Computed values

When an O atom (bonded to 3 Al at 1.75 to 1.96 Å; 4.3 Å from the defect's centre; 4.7 Å into the amorphous Al2O3 from the interface) at an O vacancy (charge +2; 3.0 Å into the amorphous Al2O3 from the interface) in a stack of ZrO2 on Al2O3 (both amorphous) is calculated with r2SCAN ΔSCF on HSE06 geometries (remark: atoms' shifts narrowly missed their lab check; one small model of the interface; includes a wider rearrangement of the stack), the EB(O 1s, with defect) − EB(O 1s, same atom without defect) is 1.48 eV.

We ran LAK ΔSCF on r2SCAN geometries on an O atom (of a hydroxyl; neighbours Ga at 1.91 Å (which has 4 O), Ga at 1.94 Å (5 O); H at 0.997 Å; 1.0 Å from the defect) at interstitial H (charge +1; as a hydroxyl; nearest metals Ga at 2.4 Å, Ga at 2.5 Å, Ga at 2.5 Å, Zn at 2.6 Å and In at 3.1 Å) in amorphous In-Ga-Zn-O (In:Ga:Zn = 1:3:2) (remark: a learned potential made the glass; without the cell's charged background, about 0.2 eV higher per unit of positive charge) and found that its O 1s core-level binding energy shift relative to the O average in the defect-free film is 2.12 eV.

When an O atom (in ClMoO2; bonded to Mo) of reacted MoO2Cl2 (split into ClMoO2 (on O and Y) and Cl (on Y)) on Y2O3(111) (bixbyite, fluorinated, bridging F at 3.1 nm⁻²) (adsorption density 0.52 nm⁻²) is calculated with HSE06 ΔSCF on r2SCAN+rVV10 geometries (remark: not checked against measurements; other products may be lower; less sure, as electrons probably drifted into a level that the hole pulls down), the O 1s core-electron binding energy shift (ΔCEBE) relative to O bound to Mo in an isolated MoO2Cl2 molecule is -2.01 eV.

We ran PBEsol ΔSCF on r2SCAN+rVV10 geometries on an O atom (bonded to S) of intact adsorbed SO2 on 0.25 ML O(hcp)/Ru(0001)-(2×2) (adsorption density 0.99 nm⁻²) (remark: not checked against measurements) and found that its O 1s binding energy shift relative to O bonded to S in gas-phase SO2 (work function of the adsorbate-free surface added) is -4.43 eV.

We ran LAK ΔSCF on r2SCAN geometries on an O atom (of a hydroxyl; neighbours Ga at 1.93 Å (which has 4 O), Ga at 1.98 Å (5 O); H at 1.003 Å; 1.0 Å from the defect) at interstitial H (charge +1; as a hydroxyl; nearest metals Ga at 2.3 Å, Ga at 2.4 Å, Ga at 2.7 Å, Ga at 3.0 Å and Ga at 3.0 Å) in amorphous In-Ga-Zn-O (In:Ga:Zn = 1:4:1) (remark: a learned potential made the glass; without the cell's charged background, about 0.2 eV higher per unit of positive charge) and found that its O 1s core-level binding energy shift relative to the O average in the defect-free film is 1.39 eV.

When an O atom (of a hydroxyl; neighbours Zn at 2.05 Å (which has 5 O), In at 2.20 Å (6 O); H at 0.969 Å; 0.97 Å from the defect) at interstitial H (charge +1; as a hydroxyl; nearest metals Zn at 2.4 Å, In at 2.6 Å, In at 2.8 Å, In at 2.8 Å and In at 3.4 Å) in amorphous oxide of In and Zn in the atomic ratio 2:1 is calculated with HSE06 ΔSCF on r2SCAN geometries (remark: a learned potential made the glass; includes a lasting rearrangement of the glass; without the cell's charged background, about 0.2 eV higher per unit of positive charge), the O 1s core-level binding energy shift relative to the O average in the defect-free film is 1.37 eV.

When an O atom (bonded to C; accepting an H bond from O) of intact adsorbed CoCp(CO)2 on ZrO2(-111) (monoclinic, hydroxylated, bridging OH at 4.5 nm⁻²) (adsorption density 0.75 nm⁻²) is calculated with r2SCAN ΔSCF on r2SCAN+rVV10 geometries (remark: not checked against measurements), the core-level O 1s binding-energy shift (relative to O bonded to C in gaseous CoCp(CO)2) is -0.40 eV, the initial-state part of the O 1s shift (relative to O bonded to C in gaseous CoCp(CO)2) is 0.74 eV and the final-state (screening) part of the O 1s shift (relative to O bonded to C in gaseous CoCp(CO)2) is -1.14 eV.

When a Ge(Si)-Cu(i) pair in α-quartz SiO2 [No. 154] (charge +1, atom: O with 1 Si at 1.66 Å, 1 Ge at 1.79 Å and 1 Cu at 1.92 Å, 1.8 Å from the defect) is calculated with r2SCAN ΔSCF (remark: such values missed their lab check), the O 1s core-level shift relative to the perfect crystal is 1.52 eV, the initial-state O 1s binding-energy shift with respect to the pristine crystal is 2.15 eV and the final-state term of the O 1s CLS (referenced to the defect-free bulk) is -0.63 eV.

We ran HSE06 ΔSCF on r2SCAN+rVV10 geometries on a surface O atom (bonded to 4 La; 0.8 Å below the adsorbate-free surface's top heavy atom) beside reacted XeF2 (split into Xe (on La) and 2 × F (on La)) on bare hexagonal La2O3(0001) (coverage 0.83 per nm²) (remark: its lab check passed, but had no case like this; the substrate's O line converged slowly; other products may be lower; a little less sure, as it converged slowly) and found that its binding energy offset of the oxygen 1s photoemission peak from the substrate's own peak is 0.18 eV.

We ran r2SCAN ΔSCF on HSE06 geometries on an O atom (bonded to 3 Si at 1.78 to 1.92 Å; 4.4 Å from the defect's centre; 1.7 Å into the amorphous SiO2 from the interface) at an O vacancy (charge +2; 5.2 Å into the amorphous SiO2 from the interface) in a stack of SiO2 on Si3N4 (remark: atoms' shifts narrowly missed their lab check; one small model of the interface; not converged with the cell's size) and found that its EB(O 1s, with defect) − EB(O 1s, same atom without defect) is 2.87 eV.

We ran LAK ΔSCF on r2SCAN geometries on the O atom (of those within 4 Å) whose 1s level changes most at an O vacancy holding one H (charge +1) in amorphous oxide of Ga and Zn in the atomic ratio 1:5 (remark: not checked against measurements; a learned potential made the glass; without the cell's charged background, about 0.2 eV higher per unit of positive charge; some sites include a lasting rearrangement of the glass) and found that its mean shift in O 1s core-electron binding energy (ΔCEBE) across the 3 sites whose first coordination shell is 4 Zn, measured from the O average in the defect-free film is 0.30 eV.

We ran LAK ΔSCF on r2SCAN geometries on an O atom (neighbours Ga at 1.82 Å (which has 4 O), Ga at 1.85 Å (4 O), In at 2.16 Å (6 O); 3.89 Å from the defect) at an O vacancy (charge +2; the missing O was bonded to 1 In and 2 Ga; nearest metals Ga at 2.1 Å, Ga at 2.2 Å, In at 2.9 Å, In at 3.3 Å and Ga at 3.4 Å) in amorphous oxide of In and Ga in the atomic ratio 1:2 (remark: not checked against measurements; a learned potential made the glass; without the cell's charged background, about 0.2 eV higher per unit of positive charge) and found that its O 1s core-level binding energy shift relative to the O average in the defect-free film is 0.54 eV.

When an O atom (in C6MoO5; bonded to C; one of 4 alike) of reacted Mo(CO)6 (split into C6MoO5 (on Si and Ti) and O (on Si and Ti)) on clean C54-TiSi2(001) (adsorption density 0.64 nm⁻²) is calculated with RPBE ΔSCF on r2SCAN+rVV10 geometries (remark: not checked against measurements; the thin slab distorts; the surface is metastable, as it has a lower form; other products may be lower), the O 1s XPS chemical shift (work function of the adsorbate-free surface added) from O bound to C in gas-phase molybdenum hexacarbonyl is -3.45 eV.

We ran HSE06 ΔSCF on r2SCAN geometries on an O atom (of a hydroxyl; neighbours Ga at 1.89 Å (which has 4 O), Zn at 2.03 Å (4 O); H at 0.969 Å; 0.97 Å from the defect) at interstitial H (charge -1; as a hydroxyl; nearest metals Ga at 2.5 Å, Zn at 2.6 Å, Ga at 2.7 Å, Zn at 2.7 Å and Zn at 2.7 Å) in amorphous oxide of Ga and Zn in the atomic ratio 1:2 (remark: a learned potential made the glass; metals trap two of the electrons, and in HSE06 such forms are almost never as stable as charge +1; without the cell's charged background, about 0.2 eV higher per unit of positive charge) and found that its O 1s core-level binding energy shift relative to the O average in the defect-free film is 1.44 eV.

When La on Hf's site next to Si on Hf's site in HfSiO4 [I41/amd] (charge -1, atom: O with 2 Si at 1.66 to 1.77 Å and 1 La at 2.50 Å, 1.8 Å from the defect) is calculated with PBEsol ΔSCF on r2SCAN geometries (remark: such values missed their lab check), the O 1s core-level shift relative to the perfect crystal is 0.33 eV.

When an O atom (bonded to 2 Si at 1.60 to 1.64 Å with an angle of 150°; 3.0 Å from the defect's centre; 4.2 Å into the amorphous SiO2 from the interface) at interstitial H (charge -1; 4.5 Å into the amorphous SiO2 from the interface) in a stack of SiO2 on the (001) surface of Si0.75Ge0.25 constrained in plane to the silicon lattice is calculated with PBEsol ΔSCF on HSE06 geometries (remark: atoms' shifts narrowly missed their lab check; one small model of the interface; the alloy is an ordered stand-in), the EB(O 1s, with defect) − EB(O 1s, same atom without defect) is -0.81 eV, the O 1s initial-state shift referenced to the same atom without the defect is -0.72 eV and the ΔEB^final(O 1s), screening term only, vs. the same atom without the defect is -0.09 eV.